Simulation summary

Task: estimate the r2SCAN on r2SCAN+rVV10 geometries result for an F atom (bonded to C) of intact adsorbed CH2F2 on clean α-Al2O3(0001) (surface coverage 0.73 nm⁻²).
Answer: net Bader charge of the fluorine atom in the ground state -0.66 e, Bader charge on core-ionised F, counting the hole's positive charge 0.09 e and change in adsorbate Bader electron population from the ground state to the core-hole state (overestimates electron transfer) 0.13

Task: estimate the RPBE//rev-vdW-DF2 result for the RuCl4* + AlH3* → AlH3Cl* + RuCl3* step on the (110) surface of RuAl with mixed Al/Ru termination (remark: this method puts whole depositions too far uphill).
Answer: Δ_rE for separately adsorbed species 0.52 eV

Q: What does HSE06 ΔSCF on r2SCAN geometries give for a Zn atom (with a share of the trapped electrons; neighbours O at 1.97, 2.12 and 2.18 Å; nearest metal Zn at 2.46 Å; 1.78 Å from the defect) at an O vacancy holding one H (charge -1; as H on metal; the missing O was bonded to 4 Zn; nearest metals Zn at 1.6 Å, Zn at 1.8 Å, Zn at 2.1 Å, Zn at 2.3 Å and Zn at 3.1 Å) in amorphous oxide of Ga and Zn in the atomic ratio 1:5 (remark: not checked against measurements; a learned potential made the glass; it may ionize in a larger cell; metals trap two of the electrons, and in HSE06 such forms are almost never as stable as charge +1; without the cell's charged background, about 0.2 eV higher per unit of positive charge)?
A: The ΔBE(Zn 2p) relative to the Zn mean in the defect-free film is 0.16 eV.

Q: What does HISS give for a Si dangling bond (backed by three Si, a model of the Pb1 centre) near the interface of SiO2 on Si(001) (0.6 Å into the Si from interface 2, total charge 0, reaction: Si-H + H2S → Si-SH + H2) (remark: one path at one site in one model; the reactants have a lower arrangement; not checked against measurements)?
A: The forward energy barrier is 1.71 eV and the ΔE = E_final − E_initial is -0.41 eV.

Task: estimate the HSE06 on r2SCAN geometries result for a Zn atom (bonded to 4 O; 2.59 Å from the defect) at an O vacancy holding two H (charge +2; as one H on metal and a hydroxyl; the missing O was bonded to 3 In and 1 Zn; nearest metals Zn at 1.8 Å, In at 2.2 Å, In at 2.3 Å, In at 2.8 Å and In at 3.0 Å) in amorphous oxide of In and Zn in the atomic ratio 1:1 (remark: such values missed their lab check; a learned potential made the glass).
Answer: ⁶⁷Zn quadrupole coupling constant (C_Q) 17.1 MHz

Q: What does r2SCAN+rVV10 give for a surface Pd atom (bonded to 9 Pd, and to Ga of the adsorbate; level with the adsorbate-free surface's top heavy atom; one of 3 alike) beside reacted GaMe3 (split into CH3Ga (on Pd) and 2 × CH3 (on Pd)) on pristine palladium (111) substrate (surface coverage 0.95 nm⁻²) (remark: other products may be lower)?
A: The minimum bond distance r_min(Pd–Pd) is 2.72 angstrom, the maximum Pd–Pd bond length is 2.82 angstrom and the Pd–Ga(ads) bond length is 2.43 angstrom.

Task: estimate the DFT (r2SCAN) result for an O atom (bonded to 3 Ga; 3.55 Å from the defect) at interstitial H (charge -1; as a hydroxyl; nearest metals Ga at 2.4 Å, Ga at 2.6 Å, Ga at 2.7 Å, Ga at 2.7 Å and Ga at 2.8 Å) in amorphous oxide of In and Ga in the atomic ratio 1:5 (remark: not checked against measurements; a learned potential made the glass; metals trap two of the electrons, and in HSE06 such forms are almost never as stable as charge +1; without the cell's charged background, about 0.2 eV higher per unit of positive charge; with the core hole its sign may differ).
Answer: initial-state oxygen 1s core-electron binding energy minus its mean value in the film without defects 0.33 eV and initial-state oxygen 1s core-electron binding energy minus that of the same atom without the defect 0.03 eV

Q: What does hybrid DFT (HSE06) give for a vacant N site near the interface of SiO2 on both polar faces of Al0.25Ga0.75N (3.9 Å into the Al0.25Ga0.75N from interface 1, the metal face, (0001), of Al0.25Ga0.75N against SiO2, at a site bonded to 2 Al + 2 Ga) (remark: one site in one model; a metastable level; includes a wider rearrangement of the stack; not converged with the cell's size; an unsure charge correction; this method missed its lab check)?
A: The defect level above the Al0.25Ga0.75N VBM for a change of charge from +3 to +2 with atoms frozen in the initial-state geometry is 1.74 eV, the E(q = +2, geometry of q = +3) − E(q = +2, relaxed geometry) is 1.08 eV, the defect level above the Al0.25Ga0.75N VBM for a change of charge from +2 to +3 with atoms frozen in the initial-state geometry is -0.34 eV, the E(q = +3, geometry of q = +2) − E(q = +3, relaxed geometry) is 1.01 eV and the 1D configuration coordinate offset ΔQ, charge states +3/+2 is 3.9 amu^½ Å.

Task: estimate the HISS result for the Al_Si-V_C associate in 4H-silicon carbide (h site of Si, k site of C, net magnetization 0 μB in the -1 charge state and 1 μB in the -2 charge state, -1 charge state in a metastable structure) (remark: the spin is unsure; this method missed its lab check).
Answer: ε(−1/−2) − E_v 3.41 eV and E_c − ε(−1/−2) 0.27 eV

Task: estimate the HISS result for O_F in alpha-calcium fluoride (M_tot = 0 μ_B at q = +1, M_tot = 1 μ_B at q = 0) (remark: a lower electronic state was found; one vibration describes it poorly; the carrier changes its orbital on the way; from an extrapolated curve; such barriers missed their lab check, and real ones can be far lower).
Answer: height of the crossing point above the initial-state minimum in the configuration coordinate diagram, hole capture at q = 0 0.30 eV

Task: estimate the r2SCAN+rVV10 result for an isolated O2 molecule on free-standing graphene with a di-vacancy rimmed by 4 substitutional N atoms (remark: r2SCAN+rVV10 missed its lab check on the few such cases measured; the gas bonds to the opening on its way, and may stay there; the molecule splits and forms again on the way; the molecule can also react with the sheet).
Answer: E_TS − E_sheet − E_gas for permeation 2.54 eV and through-plane migration barrier (physisorbed state → TS) 2.70 eV

Task: estimate the DFT (r2SCAN) result for an H atom (of a hydroxyl; nearest O at 0.993 and 1.61 Å; its O has Ga at 1.87 Å (which has 4 O), Ga at 2.26 Å (5 O), In at 2.32 Å (6 O)) at interstitial H (charge +1; as a hydroxyl; nearest metals Zn at 2.3 Å, Zn at 2.4 Å, Ga at 2.4 Å, Ga at 2.5 Å and In at 3.0 Å) in amorphous InGaZnO_x (In/Ga/Zn molar ratio 2/3/1) (remark: such values missed their lab check, which had only other elements; a learned potential made the glass).
Answer: ²H NMR quadrupolar coupling parameter C_Q 0.199 MHz and electric field gradient asymmetry parameter 0.06

Task: estimate the harmonic transition-state theory on optB88-vdW//rev-vdW-DF2 result for the reaction Si2H6* → 2 SiH3* on Ru/Si-terminated CsCl-type RuSi(110) precovered with 2.1 tmm per nm² (0.97 nm² cell, tmm: trimethylenemethane) (remark: the same calculation in rev-vdW-DF2 missed its lab check on clean surfaces' barriers).
Answer: log10 of the site-normalized backward rate constant in s⁻¹ at unit coverages, 300 °C 2.6 and common logarithm of the reaction probability per surface collision from the gas phase at 300 °C, layer blocking not included 0.0

Q: What does DFT (r2SCAN) give for an O atom (bonded to 2 In and 2 Zn; 3.17 Å from the defect) at an O vacancy with one H 3.5 Å away (charge -1; as H on metal; the missing O was bonded to 1 In and 3 Zn; the metals nearest to the vacant site are Zn at 1.5 Å, Zn at 2.0 Å, Zn at 2.1 Å, In at 2.1 Å and In at 3.5 Å) in amorphous In-Zn oxide (In:Zn = 1:3) (remark: not checked against measurements; a learned potential made the glass; it may ionize in a larger cell; metals trap two of the electrons, and in HSE06 such forms are almost never as stable as charge +1; without the cell's charged background, about 0.2 eV higher per unit of positive charge; with the core hole its sign may differ)?
A: The initial-state oxygen 1s core-electron binding energy minus its mean value in the film without defects is 0.13 eV and the initial-state oxygen 1s core-electron binding energy minus that of the same atom without the defect is 0.15 eV.

Task: estimate the r2SCAN+rVV10 result for an m-ZrO2 (101) slab in vacuum (P21/c, 8 cation layers) (with 3 adsorbed H2O per face in a 42 Å² surface unit cell) (remark: not checked against measurements; sensitive to the arrangement of H).
Answer: vacuum-level difference ΔE_vac between the two sides (absolute value) 0.01 eV and IE shift vs. bare film (from bulk E_v, avg. of both faces) -0.02 eV

Task: estimate the DFT (r2SCAN) result for an O atom (bonded to 1 Ga and 2 Zn; 3.48 Å from the defect) at an O vacancy with one H 3.5 Å away (charge -1; as H on metal; the missing O was bonded to 1 In, 1 Ga and 1 Zn; the metals nearest to the vacant site are Zn at 1.7 Å, In at 1.9 Å, In at 2.4 Å, Zn at 3.3 Å and In at 3.4 Å) in amorphous InGaZnO_x (In/Ga/Zn molar ratio 2/1/2) (remark: such values missed their lab check; a learned potential made the glass; it may ionize in a larger cell; metals trap two of the electrons, and in HSE06 such forms are almost never as stable as charge +1).
Answer: ¹⁷O C_Q 4.56 MHz and electric field gradient asymmetry parameter 0.28

Q: What does HSE06 on r2SCAN geometries give for a Zn atom (with a share of the trapped electrons; neighbours O at 1.91 and 1.97 Å; nearest metal Ga at 2.41 Å; 2.61 Å from the defect) at interstitial H (charge -1; as a hydroxyl; nearest metals Zn at 2.4 Å, Ga at 2.5 Å, Ga at 2.6 Å, Zn at 2.6 Å and Ga at 2.9 Å) in amorphous Ga-Zn oxide (Ga:Zn = 1:1) (remark: such values missed their lab check; a learned potential made the glass; metals trap two of the electrons)?
A: The ⁶⁷Zn quadrupole coupling constant (C_Q) is 45.3 MHz and the electric field gradient asymmetry parameter is 0.43.

Task: estimate the r2SCAN+rVV10 result for the band of the bend of OH bonded to Ga and In (mixed with the bend of OH bonded to two Zn; the 4th highest in wavenumber of 4 such; 2 modes per cell) at the reacting site before the step O-SiH2(NEt2)* + H2O → O-SiH2(OH)* + HNEt2 (earlier: SiH2(NEt2)2 binds at O-H and loses NEt2 as HNEt2) on amorphous InGaZnO4 with 6.9 OH per nm² (1.2 nm² cell) (remark: such values missed their lab check in r2SCAN+rVV10; one small patch, and a learned potential made the glass).
Answer: intensity-weighted band center in the harmonic approximation 760 cm^-1

Q: What does HSE06-D3(BJ)//r2SCAN+rVV10 give for the reaction SnCl3* → SnCl2* + Cl* (decomposition of an adsorbed fragment; the group's Cl moves to a surface Si atom that is three or more bonds from its site, and its Sn atom bonds to a surface Si atom that is three or more bonds from its site) at the two atoms of one dimer (Si-SnCl3 and Si-Cl) on Si(001) 2×1 surface without co-adsorbates (2.36 nm² slab cell) (remark: r2SCAN+rVV10 missed its lab check on barriers; a higher saddle may lie on the way; may be too high, as neighbouring dimers tilt alike at a saddle; the saddle covers only a later part of the step; the surface rearranged as it relaxed)?
A: The activation barrier relative to the start of the reaction pathway is 0.11 eV and the max(E_j − E_i) over all states i and later states j of the reaction path is 0.20 eV.

Task: estimate the DD-RSH-CAM result for Li on Ga's site in GaAl7N8 (space group Cm) (an ordered alloy).
Answer: no-phonon line energy for electron trapping by the defect in charge state -1 3.52 eV, Franck–Condon relaxation energy on electron trapping by the -1 charge state 0.90 eV, mean phonon energy of the q → q − 1 electron-capture transition with q = -1 75 meV, lower bound on the Huang–Rhys factor S for electron capture in charge state -1 11.9, classical ΔE_b for nonradiative electron capture at charge -1 1.93 eV and E_em (radiative e⁻ capture, initial charge -1) 2.63 eV

Task: estimate the LAK on r2SCAN geometries result for an O atom (bonded to 1 In, 2 Ga and 1 Zn; 3.81 Å from the defect) at interstitial H (charge +1; as a hydroxyl; nearest metals Ga at 2.5 Å, Ga at 2.6 Å, Ga at 2.6 Å, Ga at 3.1 Å and Ga at 3.2 Å) in amorphous InGaZnO_x (In/Ga/Zn molar ratio 1/4/1) (remark: such values missed their lab check; a learned potential made the glass).
Answer: ¹⁷O C_Q 2.27 MHz

Q: What does r2SCAN-D4//ωB97X-D3(BJ) give for the gas-phase protolysis Pt(CH3)3Cp + HCl → Pt(CH3)3Cl + CpH (remark: the same calculation in ωB97M-V missed its lab check on transition metals' reaction enthalpies)?
A: The ΔH of reaction at 298 K is 32.7 kJ mol⁻¹.

Q: What does r2SCAN-D4//ωB97X-D3(BJ) give for the gas-phase dissociative ionization e⁻ + Zr(NHtBu)(OMe)3 → Zr(OMe)3⁺ + NHtBu + 2 e⁻ (remark: not checked against measurements)?
A: The thermodynamic threshold energy at 0 K is 9.63 eV.

Task: estimate the ωB97X-D3(BJ) result for the gas-phase oxidative addition Ru(Me-amd)2(CO) + SiH2Cl2 → Ru(Me-amd)2(SiH2Cl)Cl(CO) (Me-amd: N,N'-dimethylacetamidinate) (remark: a species has a lower, rearranged form; the bond is only partly broken in the product).
Answer: separation in the product of the silicon and chlorine atoms whose bond was cleaved 2.53 angstrom, Si–Cl Mayer bond order in the product (broken bond) 0.36, distance between the newly bonded Ru and Si atoms in the product 2.39 angstrom, Mayer bond order of the new Ru-Si bond in the product 0.74, distance between the newly bonded Ru and Cl atoms in the product 2.42 angstrom and Mayer bond order of the new Ru-Cl bond in the product 0.69

Q: What does dielectric-dependent r2SCAN hybrid on r2SCAN geometries give for substitutional O on the Sb site at the Sb-core 30° Shockley partial in aluminum antimonide (space group F-43m) (Burgers vector 1/6⟨112⟩, line along ⟨110⟩, glide plane (111), core structure: glide set, with its core atoms paired along the line, one defect per 17.5 Å of line) (remark: the same calculation in r2SCAN missed its lab check in Si; includes the potential of a charged line, which depends on the cell)?
A: The defect–dislocation interaction energy at defect charge q = -1, with attraction counted as positive is 2.01 eV.

Task: estimate the r2SCAN+rVV10 result for the etch reaction Ni(s) + 2 HCl(g) + 2 N2H4(g) → NiCl2(N2H4)2(g) + H2(g) of bulk Ni (space group Fm-3m) (remark: another spin state is close in energy).
Answer: overall reaction energy per removed atom -1.81 eV

Q: What does optB88-vdW on rev-vdW-DF2 geometries give for an ordered monolayer of the carboxylic acid C19H38O2 (R-COOH → RCOO* + ½ H2, R = octadecyl) on adsorbate-free β-phase Mo2N(001) (molecular coverage 5.54 nm⁻², 1 per periodic cell) (remark: this kind of calculation missed its lab check; r2SCAN+rVV10's magnetism here may be an artefact; such changes were mostly too negative; noisy by about 0.05 eV)?
A: The coating-induced work function change is -0.99 eV.

Q: What does DFT (PBEsol) give for the band of the symmetric C-H stretch of CH3 bonded to C (one mode per cell) at the reacting site after the step O-MoCl4* + BEt3 → O-MoEtCl3* + BEt2Cl (earlier: MoCl5 binds at O-H and loses Cl as HCl) on α-cristobalite SiO2(101) with a single-silanol density of 4.9 nm⁻² (lateral cell size 1.6 nm²) (remark: the product may have lower forms)?
A: The mean length of the bonds involved in the stretch is 1.108 angstrom.

Q: What does LAK + Landauer transport give for Ta in the core of the Σ13 (320)[001] STGB in FCC Cu (on Cu sites, solute coverage 4.34 atoms/nm²) (remark: the same calculation in r2SCAN missed its lab check on pure metals' clean boundaries; may not be converged)?
A: The increase in resistance-area product over the clean boundary is 0.739 fΩ m², the specific resistance (resistance × area) is 0.859 fΩ m², the 1 − T̄ (T̄ = mean electron transmission probability) is 50.0 % and the Landauer conductance per unit cross-sectional area is 0.5813 ×10¹⁵ S/m².

Task: estimate the HISS result for (H2)_i in a-InGaO (In:Ga = 1:2) (mean over sites beside voids) (remark: a learned potential made the glass; not checked against measurements).
Answer: minimum E_a for one intersite jump of H2 (q = 0) 0.91 eV

Q: What does DFT (r2SCAN) give for the N_i-V_Hf associate in hafnium monosilicide (space group Pnma)?
A: The relaxation volume V_rel calculated with a supercell of 192 lattice sites is -1.4 Å³, the separation between the defect atom and its nearest Si neighbour is 1.93 angstrom, the distance from the N defect atom to the center of the vacant site is 1.72 angstrom and the Q_Bader(N), defect atom is -2.02 e.

Q: What does ωB97X-D3(BJ) give for the gas-phase ligand-exchange reaction BBr(CH2CH3)2 + Zn(C2H5)2 → B(CH2CH3)3 + Zn(C2H5)Br?
A: The r(B–Br) of the reacting bond in the first reactant is 1.94 angstrom, the Mayer bond index for the B-Br bond that reacts in the first reactant is 1.27, the first reactant's Hirshfeld charge on boron is 0.17 e, the r(Zn-C) for the reacting bond of reactant 2 is 1.96 angstrom, the Zn–C Mayer bond order in the second reactant (reacting bond) is 0.97 and the Hirshfeld charge on Zn in the second reactant is 0.48 e.